Simulation summary

At the r2SCAN+rVV10 level, the reaction Ta(NtBu)(NMe2)3 → C10H26N4Ta* + H* (by C-H scission; Ta(NtBu)(NMe2)3 = (tert-butylimido)tris(dimethylamido)tantalum) on bare Ru(0001) (1.01 nm² cell) (remark: not checked against measurements) shows a reaction energy from the separated reactants to the adsorbed products of -4.68 eV. At the RPBE//r2SCAN+rVV10 level, the reaction SiMe3(NEt2) → SiMe3* + NEt2* (SiMe3(NEt2) = (diethylamino)trimethylsilane) on bare TiN(100) surface (1.16 nm² cell) (remark: not checked against measurements) shows an annealed-surface reaction energy, separated reactants to adsorbed products of 2.13 eV. At the r2SCAN+rVV10//rev-vdW-DF2 level, AlH3* + ScCl3* → AlH3Cl* + ScCl2* on Al3Sc(111) (Al/Sc termination) (remark: this method puts whole depositions too far uphill) shows a ΔE_r (each adsorbed species calculated separately) of 1.12 eV. At the RPBE//rev-vdW-DF2 level, H atom transfer from adsorbed CH3CN to the Si-terminated CoSi2(111) surface, leaving CH2CN* (remark: not checked against measurements) shows a ΔE_r (each adsorbed species calculated separately) of 0.57 eV. At the rev-vdW-DF2//r2SCAN+rVV10 level, the reaction CH3* + H* → CH4(g) (recombinative desorption) at the two atoms of one dimer (Ge-CH3 and Ge-H) on H-terminated Ge(001)-(2×1) except at the reaction site (2.56 nm² cell) (remark: not checked against measurements) shows a reaction energy to the separated products of 0.67 eV, a surface reaction energy excluding product desorption of 0.52 eV and a ΔE_des of the gaseous product of 0.15 eV. At the RPBE//rev-vdW-DF2 level, CH2CCHC(CH2)O(a) → CH2C(O)CHCCH(a) + H(a) on the Mo(110) facet (remark: not checked against measurements) shows a ΔE_r (each adsorbed species calculated separately) of -0.78 eV. At the optB88-vdW//rev-vdW-DF2 level, BHN(C(CH3)(NCH(CH3)2))(CH(CH3)2)* → BN(C(CH3)(NCH(CH3)2))(CH(CH3)2)* + H* on Co(0001) (remark: not checked against measurements) shows a ΔE_r (each adsorbed species calculated separately) of -0.31 eV. At the r2SCAN+rVV10 level, the reaction [C5H14NSi]* + HfCp2Cl2 → Cl* + [C5H14NSi]Hf(C5H5)2Cl* (HfCp2Cl2 = dichlorobis(cyclopentadienyl)hafnium) at a full inhibitor layer of (dimethylamino)trimethylsilane (bound by SiMe3(NMe2) → SiC5H14N* + ½ H2; 2.0 per nm²) on clean (110) surface of tungsten (1.48 nm² cell) (remark: not checked against measurements) shows a reaction energy from the separated reactants to the adsorbed products of 0.21 eV. According to rev-vdW-DF2//r2SCAN+rVV10, the reaction HfCp(NMe2)3 → C11H22HfN3* + H* (by C-H scission; HfCp(NMe2)3 = (cyclopentadienyl)tris(dimethylamido)hafnium) at a full inhibitor layer of butylamine (bound by BuNH2 → C4H10N* + ½ H2; 6.1 per nm²), less one molecule per cell, on clean (111) surface of copper (1.48 nm² cell) (remark: not checked against measurements; a product has no bond to the surface, and might desorb; a surface atom is drawn up, over an unknown barrier) has a reaction energy from the separated reactants to the adsorbed products of 1.57 eV. At the PBE0-D3(BJ) on r2SCAN+rVV10 geometries level, the reaction Si-F + H2O → Si-OH + HF of one molecule with one Si-F bond in amorphous fluorinated silicon oxide (SiOF) with 7 at.% fluorine (simulation cell Si36F8O68) (at one 1.58 Å bond picked as typical, with the attacked Si bonded to F at 1.58, O at 1.60, O at 1.60 and O at 1.63 Å, and the leaving F to 1 Si) (remark: the same calculation in r2SCAN+rVV10 missed its lab check on reaction energies; the glass is a bond-switching model) shows an E_products − E_reactants (free molecule and empty glass as reactants, byproduct removed to the gas phase) of 0.28 eV. At the PBE0-D3(BJ) on r2SCAN+rVV10 geometries level, the reaction Si-O + NH3 → Si-NH2 + H-O of one molecule with one Si-O bond in bond-switching model of amorphous SiO2 at normal density (mean over 3 typical bonds) (remark: the same calculation in r2SCAN+rVV10 missed its lab check on reaction energies; the glass is a bond-switching model; at some sites the attacked bond doesn't fully break) shows a ΔE_rxn (vs. free molecule + empty glass, negative = favourable) of 1.19 eV. According to RPBE//rev-vdW-DF2, the dissociation of CH2CHCHC* into CHCHCHC* and H* on Si-terminated hexagonal MoSi2(10-11) (remark: not checked against measurements) has a ΔE_r (each adsorbed species calculated separately) of 0.03 eV. According to r2SCAN+rVV10//rev-vdW-DF2, CF2C(O)CC(CF3)O(ads) → CF3C(O)CCO(ads) + CF2(ads) on Ir(211) (remark: not checked against measurements) has a ΔE_r (each adsorbed species calculated separately) of -0.90 eV. According to rev-vdW-DF2 on r2SCAN+rVV10 geometries, the reaction Hf-O + HCl → Hf-Cl + H-O of one molecule with one Hf-O bond in non-crystalline HfO2 (lowest found in a search over such bonds) (remark: the same calculation in r2SCAN+rVV10 missed its lab check on reaction energies; a learned potential made the glass; the search is unsure in glasses with a metal; the attacked bond doesn't fully break) has a ΔE_rxn (vs. free molecule + empty glass, negative = favourable) of -0.41 eV. According to RPBE//r2SCAN+rVV10, the etch step H(g) → H (on the site's neighbour Si), with the surface's Ge-Si parted (the first reaction of H• near the Si-Si back bond of (*GeF)(*Si)2SiF) on F-terminated Si0.5Ge0.5(100)-(2×1) with one F per dimer atom (at a site with one Si that starts bonded to Si at 2.35, Ge at 2.40, Ge at 2.40 and Ge at 2.40 Å, 1.22 nm² cell) (remark: not checked against measurements; one random arrangement of the alloy) has an E(product) − E(separated reactants) of -1.15 eV. According to RPBE//rev-vdW-DF2, Al(CH3)F(a) → Al(CH3)(a) + F(a) on the Rh(211) facet (remark: this method puts whole depositions too far uphill) has a ΔE_r (each adsorbed species calculated separately) of 0.23 eV. According to r2SCAN+rVV10, the reaction 2 Sb (top layer) → Sb2(g) + a dimer vacancy (desorption of a group V dimer) at the two atoms of one dimer (bare Sb and bare Sb) on clean Si(001)-2×1, strained by +3.0% in its plane, with its top layer of Sb (2.51 nm² cell) (remark: not checked against measurements; for the first to leave a perfect terrace) has a reaction energy to the separated products of 6.04 eV. According to r2SCAN+rVV10//rev-vdW-DF2, the elementary step SiHF2* → SiHF* + F* at the Co/Si-terminated (100) surface of CoSi (remark: not checked against measurements; the slab's lower magnetic state isn't used) has a ΔE_r (each adsorbed species calculated separately) of 0.58 eV. According to r2SCAN on r2SCAN+rVV10 geometries, the reaction Si-CH3 + HCl → Si-Cl + CH4 of one molecule with one Si-CH3 bond in porous carbon-doped oxide (SiCOH) with a methyl-to-silicon ratio of 2:3 (Si27C18O45H54 supercell) (at one 1.84 Å bond picked as typical, with the attacked Si bonded to 3 O and 1 C, and the leaving C to 3 H and 1 Si at angles of 111°, 111° and 112° to the bond) (remark: the same calculation in r2SCAN+rVV10 missed its lab check on reaction energies; the glass is a bond-switching model) has an E_products − E_reactants (free molecule and empty glass as reactants, byproduct removed to the gas phase) of -1.12 eV. At the r2SCAN+rVV10//rev-vdW-DF2 level, H atom transfer from adsorbed CH2OH to the Si-terminated TaSi2(10-12) surface, leaving HCHO* (remark: not checked against measurements; the surface itself rearranges) shows a ΔE_r (each adsorbed species calculated separately) of -0.65 eV. According to rev-vdW-DF2//r2SCAN+rVV10, the reaction O-H* + Hf(NMe2)4 → O-Hf(NMe2)3* + HNMe2 (Hf(NMe2)4 = tetrakis(dimethylamido)hafnium) at a full inhibitor layer of butanethiol (bound by BuSH + OH* → C4H9S* + H2O; 3.1 per nm²) on amorphous Ta2O5 with 4.7 OH per nm² (1.27 nm² cell) (remark: not checked against measurements; one patch of a glass that a learned potential made; the slab has a lower form) has a reaction energy from the separated reactants to the adsorbed products of -1.47 eV and a ΔE, separated reactants → separated products of -1.18 eV. At the rev-vdW-DF2 level, the SiCl2I2* ⟶ SiClI2* + Cl* dissociation on the mixed Ru/Si-terminated (110) facet of RuSi (CsCl type) (remark: not checked against measurements) shows a ΔE_r (each adsorbed species calculated separately) of -1.24 eV. According to rev-vdW-DF2//r2SCAN+rVV10, the reaction N-H* + WCl5 → N-WCl4* + HCl (first ligand exchange) on β-Si3N4(0001) with 6.0 NH2 and 6.0 NH per nm² (1.50 nm² cell) (remark: not checked against measurements; other bonds change too) has an energy of reaction between isolated reactants and isolated products of -1.53 eV. According to r2SCAN+rVV10//rev-vdW-DF2, the fragmentation of surface-bound CH2CC into surface-bound CH2C and a carbon adatom on the (001) face of beta-Mo2N terminated by molybdenum and nitrogen (remark: not checked against measurements; the program warned about an electronic state) has a ΔE_r (each adsorbed species calculated separately) of -0.67 eV. At the r2SCAN+rVV10 level, the reaction SiH2Cl* → SiH2* + Cl* (decomposition of an adsorbed fragment; the group's Cl moves to a surface Si atom that is three or more bonds from its site, and its Si atom bonds to a surface Si atom that is two bonds from its site) at the two atoms of one dimer (Si-SiH2Cl and Si-Cl) on otherwise clean Si(001)-2×1 with one C atom in the nearest like top site not bonded to the site (2.36 nm² cell) (remark: not checked against measurements) shows an energy of reaction to the product, lowest-energy site found of -0.84 eV. According to optB88-vdW//r2SCAN+rVV10, the reaction RuCp2 → Ru(C5H5)* + C5H5* (RuCp2 = bis(cyclopentadienyl)ruthenium) on hydroxylated m-ZrO2(-111) with 4.5 bridging OH/nm² (1.33 nm² cell) (remark: not checked against measurements) has an annealed-surface reaction energy, separated reactants to adsorbed products of 0.42 eV. At the RPBE//r2SCAN+rVV10 level, the reaction O-H* + O-SiH2(NEt2)* → (O)2SiH2* + HNEt2 (later ligand exchange; following O-H* + SiH2(NEt2)2 → O-SiH2(NEt2)* + HNEt2; the grafted Si is bonded to one O of the surface) on hydroxylated α-Al2O3(0001) with 15.3 bridging OH/nm² (1.37 nm² cell) (remark: not checked against measurements) shows an energy of reaction to the separated products, best of the sites examined of -0.51 eV and a surface reaction energy excluding product desorption of 0.61 eV. According to optB88-vdW//rev-vdW-DF2, CHNH2* dissociation into NH2* and CH* on the Al/Rh-terminated RhAl(110) surface (remark: not checked against measurements) has a ΔE_r (each adsorbed species calculated separately) of 0.00 eV. According to optB88-vdW//r2SCAN+rVV10, the reaction SiMe3(NMe2) → SiMe3* + NMe2* (SiMe3(NMe2) = (dimethylamino)trimethylsilane) on non-crystalline TiO2 with 4.1 surface OH groups per square nanometer (1.46 nm² cell) (remark: not checked against measurements; one patch of a glass that a learned potential made) has an annealed-surface reaction energy, separated reactants to adsorbed products of -1.43 eV. At the RPBE//rev-vdW-DF2 level, cyclo[C(CH2CH3)(SiH)CHCHCHCH]* → EtCp* + SiH* on Si-terminated NiSi2(111) (remark: not checked against measurements) shows a ΔE_r (each adsorbed species calculated separately) of -0.11 eV. According to optB88-vdW//rev-vdW-DF2, the reaction Al(EtCp)(CH3)* → Al(EtCp)* + CH3* on Al/Ni-terminated NiAl(110) (remark: this method puts whole depositions too far uphill) has a ΔE_r (each adsorbed species calculated separately) of 0.05 eV. At the r2SCAN+rVV10//rev-vdW-DF2 level, the SiCl3CH3* → CH3* + SiCl3* reaction on silicon-terminated PtSi(011) (axes b < a < c) (remark: not checked against measurements) shows a ΔE_r (each adsorbed species calculated separately) of -1.55 eV.